DFT results

Compound & Space group & Functional & Highest zone-centre line's slope with pressure [cm⁻¹ per GPa] & Highest zone-centre line's Grüneisen parameter & Highest Raman-active line's slope with pressure [cm⁻¹ per GPa] & Least Grüneisen parameter of a zone-centre line above 50 cm⁻¹ & Bulk modulus under hydrostatic pressure [GPa] & Highest vibration at Γ, without the longitudinal shift [cm⁻¹] \\
\hline
NiP2Rb2 & Cmcm, #63 & DFT (r2SCAN) & 5.09 & 0.24 & 5.09 & 0.16 & 24 & 503 \\
CrO2Rb & R-3m, #166 & DFT (r2SCAN) & 4.60 & 1.07 & 4.60 & 0.86 & 126 & 545 \\